{"compound": "Ba₂HgMoO₆", "space_group": "Fm3̄m", "method": "GGA-PBEsol", "calculated E_g [eV]": 1.92}
{"compound": "Rh₄NiCu₅", "space_group": "P3m1", "method": "PBEsol+DMFT", "calculated E_g [eV]": 0.00}